HfZrO4 [Pc], vacancy of Hf, polar orthorhombic phase, Hf and Zr in alternate (001) planes, charge -1, spin 1/2, about C1 symmetry, nucleus: Zr with 7 O at 2.02 to 2.42 Å, 2.42 Å from the atom with the most spin by PBEsol on HSE06 geometries (remark: the state is in doubt) => C_Q(⁹¹Zr) -50.4 MHz, net unpaired spin inside the atomic Voronoi polyhedron 0.002 electrons
monoclinic ZrO2 [P21/c], Cl on O's site, charge +2, spin 1/2, on the O site with 3 Zr at a mean 2.09 Å, about C1 symmetry, nucleus: Zr with 7 O at 2.06 to 2.30 Å and 1 Cl at 2.95 Å, 2.19 Å from the atom with the most spin by r²SCAN on HSE06 geometries (remark: this charge is never the stable one) => C_Q(⁹¹Zr) -31.7 MHz, net unpaired spin inside the atomic Voronoi polyhedron -0.010 electrons